compound; space group; functional; nearest neighbours (Sc–F) [Å]; nearest neighbours (Pt–F) [Å]
PtScF6; P-1; DFT-r2SCAN; 1.96; 1.98